Computed values

alpha-aluminum(III) oxide (space group No. 167), W in an interstitial position (W_i), net spin moment: 1 μB for charge +3, 2 μB for charge +2, metastable defect configuration for charge +3
functional: DD-r2SCAN
remark: one charge is never the lowest (negative U); the same atoms are lower as another defect; such barriers missed their lab check, and real ones can be far lower
Marcus capture barrier (hole capture at charge +2): 1.77 eV

one additional Rh atom in an amorphous SiOₓ network with x = 1.5, q = +3, ensemble mean over amorphous models, lowest-energy site in each
functional: DFT-r2SCAN
remark: the glass is a bond-switching model
net spin moment: 0.0 μB

dizinc stannate (space group No. 91), W substituting for Zn (W_Zn), at the 4a Wyckoff position with 6 O nearest neighbours, average distance 2.13 Å
functional: r2SCAN with HSE06 band edges
remark: a lower state may be missing; an unsure finite-size correction
zero phonon line (electron capture at charge +4): 1.95 eV
relaxation energy (electron capture at charge +4): 0.80 eV
mean phonon energy (electron capture at charge +4): 68 meV
lower bound on the Huang Rhys factor (electron capture at charge +4): 11.7
classical barrier to nonradiative capture (electron capture at charge +4): 0.42 eV
emission width at 300 K (electron capture at charge +4): 0.59 eV

neutral 180° domain wall in SnS-type monolayer SnGeTe2 with Ge and Te on top and Sn and Te at the bottom, started on a row with a lower metal, two walls per 6 cells
functional: DFT (LDA)
remark: not checked against measurements; the wall may be at a saddle, and functionals differ widely
wall energy (negative if stripes are preferred): 14.97 meV/Å
peak polar displacement between the walls as a share of the uniform layer's: 0.54

a 5-atom Mg cluster on monolayer h-BN, lowest form found, unreacted with the surface
functional: DFT-PBEsol
remark: the same calculation in r2SCAN+rVV10 missed its lab check; a larger cell may hold a lower, longer shape
binding energy per atom against isolated adatoms (positive if bound): 0.44 eV
energy to detach one atom as an isolated adatom: 0.49 eV
energy per atom relative to the bulk metal: 1.21 eV
binding energy per atom against free atoms (positive if bound): 0.51 eV
energy to split into adsorbed clusters of 3 and 2 atoms: 1.34 eV

bixbyite diindium trioxide (space group No. 206), Ir substituting for In (Ir_In), In site with O coordination number 6 and average bond distance 2.18 Å, supercell moment 2 μB for charge +2, 1 μB for charge +1
functional: DFT-HSE06
remark: the host also self-traps holes; such energies were too low in their lab check
vertical emission energy if radiative (hole capture at charge +1): 0.44 eV
vertical photoionization energy (hole release from charge +2): 1.97 eV

(0001)-oriented wurtzite AlN between shorted (111)-oriented niobium electrodes, 8 cation planes thick, bcc Nb strained to fit the film, abrupt single-domain model, at the interface that the polarization points away from
functional: r2SCAN+rVV10
remark: not checked against measurements; an electrode reconstructed
distance from the film's outermost cations to the electrode's first plane: 2.39 Å
buckling of the electrode's first plane: 0.27 Å
Bader charge of the nearer half of the electrode: 4.87 e/nm²
mean Bader charge of the film's outermost N: -2.23 e
greatest height of the film's N beyond its outermost cations: 0.67 Å

Al2Ti (space group No. 65), complex formed by an Al vacancy defect and O in an interstitial position (Vac_Al–O_i), V_Al at Wyckoff 2d, cell setting with a < b
functional: LAK + defect scattering theory
remark: not checked against measurements
residual resistivity in the dilute limit (averaged over directions): 37.4 μΩ cm per at.%

WSi2 (space group I4/mmm), Hf migration by the vacancy mechanism, on W's site, paired with a vacancy of W
functional: RPBE on r2SCAN geometries
remark: the same calculation in r2SCAN missed its lab check; may not be converged with the cell's size; an upper bound
activation energy of diffusion at a fixed vacancy concentration: 6.36 eV

Ti(CH3)Cl3 on N(CH3)2-covered C54 TiSi2(111) (Si-terminated, initially 3.7 N(CH3)2/nm²), lateral cell area: 1.36 nm²
functional: r2SCAN+rVV10//rev-vdW-DF2
remark: a rough estimate, and no saddle
energy to press the molecule through the layer, relative to the gas: 0.15 eV

the reaction Si3H8* → SiH3SiHSiH3* + H* on Si-terminated NbSi2(10-12) precovered with 6.5 Br per nm², 1.53 nm² cell
functional: rev-vdW-DF2
remark: this method missed its lab check on clean surfaces' barriers; the surface itself rearranges; an adsorbed state may be short-lived; the layer rearranges into a higher form than its reference, and a lower one may exist; the barrier may be far too high, as the top wasn't joined to the reactant; getting through the layer probably has a higher barrier; no saddle, as the path falls straight to the products
energy of the proposed path's top above the adsorbed reactant: 0.95 eV

melt-quenched amorphous InGaZnO4 (quench rate 270 K/ps), O atom (neighbours Zn at 1.86 Å (which has 3 O), Ga at 1.92 Å (4 O), Zn at 2.14 Å (5 O), In at 2.27 Å (5 O); 3.47 Å from the defect) at an O vacancy (charge +2; the missing O was bonded to 1 In and 2 Zn; nearest metals Zn at 2.6 Å, Zn at 2.7 Å, In at 3.1 Å, Zn at 3.5 Å and Ga at 3.6 Å), broadened by 1 eV, energy scale aligned to the experimental peak of ZnO
functional: r2SCAN with a full core hole
remark: such values missed their lab check; a learned potential made the glass; includes a lasting rearrangement of the glass
onset of the O K-edge absorption (where the cross-section reaches 0.25 Mb): 532.12 eV
centroid of the O K-edge absorption (over 528 to 548 eV): 538.48 eV
peak energy of the O K-edge absorption (1st of 4 peaks): 533.6 eV
peak energy of the O K-edge absorption (2nd of 4 peaks): 537.1 eV
peak energy of the O K-edge absorption (3rd of 4 peaks): 539.8 eV
peak energy of the O K-edge absorption (4th of 4 peaks): 545.2 eV

Zn-doped rock-salt CaO (1 Zn replacing Ca in 16 formula units), stress-free, space group Im-3m, pseudocubic axes a ≤ b ≤ c, single domain at 0 K and fixed strain
functional: DFT (LDA)
remark: not checked against measurements; functionals give different space groups
permittivity between fields of ±1 MV/cm (along c): 30.3
polarization induced by 1 MV/cm (along c): 2.60 μC/cm²
energy density stored at 1 MV/cm (along c): 1.17 J/cm³

bare m-HfO2(001) surface, C atom (in C2H5O; bonded to 3 H and C) of reacted Si(OEt)4 (split into C6H15O3Si (on Hf and O) and C2H5O (on Hf)), at a coverage of 0.95/nm²
functional: PBEsol ΔSCF on r2SCAN+rVV10 geometries
remark: not checked against measurements; the surface is metastable, as it has a lower form; other products may be lower
core-level C 1s binding-energy shift (relative to C bonded to 3 H and C in gaseous Si(OEt)4): 0.07 eV

carbon (space group No. 227), complex formed by a C self-interstitial and substitutional B (C_i–B_C), energetically preferred configuration in each charge state
functional: DFT-HSE06
transition level above valence band (+1/0): 1.22 eV
pressure coefficient of the transition level's height above the valence band (+1/0): 3 meV/GPa
pressure coefficient of the transition level's depth below the conduction band (+1/0): 3 meV/GPa

titanium digermanide (space group No. 70), (001) surface plane, C54 structure, axes b < a < c, 17.5 Å slab, cut between atomic planes 2.19 Å apart, with Ti and Ge outermost on both sides, reconstructed in a cell of 5.04 × 8.63 Å, for the Ge atom 0.24 Å below the outermost atom
functional: DFT-r2SCAN
remark: the slab may have begun to change phase, so it may depend on the thickness
Bader charge: -0.34 e
shortest Ge-Ge distance: 2.542 Å

monoclinic ZrO2 (space group P21/c), Hf on Zr's site next to interstitial F, charge -1, atom: O with 2 Zr at 2.07 Å, 1 Hf at 2.13 Å and 1 F at 2.45 Å, 2.1 Å from the defect
functional: r2SCAN ΔSCF
remark: such values missed their lab check
core-level O 1s binding-energy shift (relative to the same site in the perfect crystal): -0.27 eV
core-level O 1s binding-energy shift (relative to the mean over O's sites in the perfect crystal): -0.49 eV
initial-state part of the O 1s shift (relative to the same site in the perfect crystal): -0.31 eV
final-state (screening) part of the O 1s shift (relative to the same site in the perfect crystal): 0.04 eV

amorphous In-Ga-Zn oxide (In:Ga:Zn = 4:1:1), O atom (of those within 4 Å) whose 1s level changes most at an O vacancy (charge 0)
functional: r2SCAN with a full core hole
remark: such values missed their lab check; a learned potential made the glass; some sites may ionize in a larger cell; some sites aren't minima in HSE06; some sites include a lasting rearrangement of the glass
scatter (1σ) of the centroid of the O K-edge absorption (over 25 sites): 0.27 eV
centroid of the O K-edge absorption (over 528 to 548 eV, with 1 eV broadening, calibrated to ZnO's measured peak, mean over the 4 sites where it's bonded to 2 In and 1 Ga): 538.39 eV
centroid of the O K-edge absorption (over 528 to 548 eV, with 1 eV broadening, calibrated to ZnO's measured peak, mean over the 3 sites where it's bonded to 2 In and 1 Zn): 538.40 eV
centroid of the O K-edge absorption (over 528 to 548 eV, with 1 eV broadening, calibrated to ZnO's measured peak, mean over the 3 sites where it's bonded to 3 In): 538.29 eV
centroid of the O K-edge absorption (over 528 to 548 eV, with 1 eV broadening, calibrated to ZnO's measured peak, mean over the 3 sites where it's bonded to 3 In and 1 Zn): 538.33 eV
centroid of the O K-edge absorption (over 528 to 548 eV, with 1 eV broadening, calibrated to ZnO's measured peak, mean over the 6 sites where it's bonded to 4 In): 538.10 eV

pre-reaction complex of the gas-phase protolysis Mo(NH2)2Cl2 + NH3 → Mo(NH2)3Cl + HCl, triplet state
functional: r2SCAN-D4//ωB97X-D3(BJ)
remark: not checked against measurements
enthalpy at 298 K relative to the separated reactants: -118.4 kJ/mol

α-cristobalite SiO2(101) with 4.9 single silanols per nm², etch step (*O)3SiCl + H2O(g) → (*O)2SiCl(OH) + *OH (H2O breaking the Si-O back bond), 1.63 nm² cell
functional: HSE06-D3(BJ)//r2SCAN+rVV10 with a ωB97M-V cluster correction
remark: not checked against measurements
adsorption energy before reaction (negative if bound): -0.73 eV

amorphous oxide of In and Zn in the atomic ratio 2:1, O atom (bonded to 4 In; 3.84 Å from the defect) at interstitial H (charge -1; as a hydroxyl; nearest metals In at 2.4 Å, In at 2.7 Å, In at 2.7 Å, In at 3.3 Å and In at 3.4 Å)
functional: LAK on r2SCAN geometries
remark: such values missed their lab check; a learned potential made the glass; it may ionize in a larger cell; metals trap two of the electrons, and in HSE06 such forms are almost never as stable as charge +1
quadrupole coupling C_Q of ¹⁷O: -0.62 MHz

bare Al(111)
functional: r2SCAN+rVV10
work function: 4.13 eV

clean (111) surface of palladium, surface Pd atom (bonded to 9 Pd, and to N of the adsorbate; 0.1 Å above the adsorbate-free surface's top heavy atom) beside reacted SiH(NMe2)3 (split into C6H18N3Si (on Pd) and H (on Pd)), at a coverage of 0.95/nm²
functional: RPBE ΔSCF on r2SCAN+rVV10 geometries
remark: its lab check passed, but had no case like this; other products may be lower
core-level Pd 3d5/2 binding energy (from the Fermi level, calibrated to one measured line): 335.37 eV
core-level Pd 3d5/2 binding-energy shift (relative to the substrate's own line): 0.28 eV

La2Si2O7 glass, one N2 molecule, energetically preferred site in one glass model, centered 1.54 Å from the nearest atom of the unperturbed network, closest approach N–La at 2.73 Å, guest at rest
functional: r2SCAN+rVV10
remark: a learned potential made the glass; bonds of the glass change
Bader charge of the molecule: -0.06 e
bond length in the molecule: 1.109 Å
largest displacement of an atom of the glass: 2.13 Å
strain energy of the glass: 0.75 eV
strain energy that stays once the gas is removed: 0.59 eV